First-principles data

Q: What does LDA give for AgGa3As2Te2 in P-4m2, #115?
A: The calculated E_gap is 0.00 eV.

Q: What does DD-RSH-CAM give for C6H5ClN2 in P-1, #2?
A: The calculated E_gap is 5.37 eV.

Q: What does optPBE-vdW give for ZrSn2S2Se4 in Cm, #8 (at 1 GPa)?
A: The calculated E_gap is 0.18 eV.

Task: estimate the HSE06 result for LaDyCu2Si2 (lanthanum dysprosium copper silicide) in P-3m1, #164.
Answer: calculated E_gap 0.00 eV

Task: estimate the HSE12 result for In2Ga2BAs5 in C2, #5.
Answer: calculated E_gap 0.91 eV

Task: estimate the HSE06 result for Mg2SeTe in Pmn21 (Pm order with 50% unlike pairs) (remark: doubtful: a label or description may not fit the structure that was computed).
Answer: calculated E_gap 2.83 eV

Q: What does HSE06 give for Pb2SnSiAs4 in I-4, #82?
A: The calculated E_gap is 0.39 eV.

Q: What does mTASK give for GdOH in R-3m, #166 (+1.5% biaxial strain in the (0001) plane)?
A: The calculated E_gap is 4.60 eV.

Task: estimate the HSE06 result for Cd6Hg2Se5Te3 in P3m1, #156.
Answer: calculated E_gap 0.32 eV

Task: estimate the rSCAN result for intermetallic PtCuGaIn in F-43m, #216.
Answer: calculated E_gap 0.00 eV

Task: estimate the evGW0@r2SCAN result for Ag2HgSiS4 in Pmn21, #31 (-4.5% biaxial strain in the (001) plane).
Answer: calculated E_gap 1.59 eV

Q: What does HSE03 give for a two-dimensional structure of zirconium silicon telluride (+3% uniaxial strain along a shortest lattice vector, other dimensions held)?
A: The calculated E_gap is 0.00 eV.

Q: What does HSE06 give for dizirconium silicide in I4/mcm, #140 (+1.5% uniaxial strain along [001])?
A: The calculated E_gap is 0.00 eV.
When unstrained Zr2Si (tetragonal, I4/mcm) is measured, the band gap is 0 eV (metallic, no gap).

Q: What does LDA give for C6Br4O6Ru2 in C2/m, #12?
A: The calculated E_gap is 2.08 eV.

Task: estimate the M08-HX result for hafnium germanate in I-4m2, #119 (on the lattice of TiGeO4).
Answer: calculated E_gap 9.43 eV

Q: What does PBEsol give for Pb3S2Te in P63mc?
A: The calculated E_gap is 1.18 eV.

Task: estimate the HSE06 result for SrCaZnP2 (strontium calcium zinc phosphide) in Cmc21, #36 (-3% biaxial strain in the (001) plane, other dimensions held).
Answer: calculated E_gap 1.56 eV

Task: estimate the DD-RSH-CAM result for Cd3MgS2Te2 in Pmm2, #25 (-0.8% biaxial strain in the (100) plane).
Answer: calculated E_gap 1.85 eV

Task: estimate the HSE06 result for intermetallic Co9CuSn2 in P-3m1, #164.
Answer: calculated E_gap 0.00 eV

Task: estimate the r2SCAN+rVV10 result for NiOF3 in C2/m, #12 (-1.6% uniaxial strain along [010]).
Answer: calculated E_gap 0.00 eV

Q: What does HSE06 give for ferroelectric lithium metatantalate in R3c, #161 (+3.38% shear strain between [0001] and [11-20])?
A: The calculated E_gap is 5.29 eV.
Measurements on unstrained LiTaO3 (R3c) find a band gap of 4.7 eV.

Task: estimate the OFR2 result for VSTe in R-3m, #166.
Answer: calculated E_gap 0.00 eV

Q: What does HISS give for UZn2P2O10 in C2/m, #12?
A: The calculated E_gap is 5.14 eV.

Q: What does HSE06+D3 give for In2Ga4TeS3Se2 in Cm (+3% shear strain between [010] and [001])?
A: The calculated E_gap is 1.97 eV.

Task: estimate the HSEsol result for intermetallic V2NbCo3 in P4/mmm, #123 (remark: doubtful: it relaxed to a cell whose proportions differ from the given one's by over 8%).
Answer: calculated E_gap 0.00 eV

Q: What does PBEsol give for Ru2IrCo3Ni2 in Pmmm (+1.5% biaxial strain in the (001) plane)?
A: The calculated E_gap is 0.00 eV.

Task: estimate the HSE06 result for CdSnZn2Te4 (cadmium tin zinc telluride) in Fmm2, #42.
Answer: calculated E_gap 1.02 eV

Q: What does rev-vdW-DF2 give for ZrVW in Imma?
A: The calculated E_gap is 0.00 eV.

Q: What does TASK give for CaMnSb2 in P4/nmm (+3% biaxial strain in the (001) plane, other dimensions held)?
A: The calculated E_gap is 0.00 eV.

Task: estimate the HSE06+D3(BJ) result for HfTiS3Se in Pm, #6 (on the lattice of HfZrS3Se).
Answer: calculated E_gap 0.92 eV

Q: What does HSE06 give for Ag2ZnGeS2Se2 in Fmm2, #42 (on the lattice of Ag2CdGeS2Se2)?
A: The calculated E_gap is 0.95 eV.

Task: estimate the r2SCAN result for Al4Zr2C5 (aluminum zirconium carbide) in R-3m, #166 (+1.5% uniaxial strain along [1-100], other dimensions held).
Answer: calculated E_gap 0.00 eV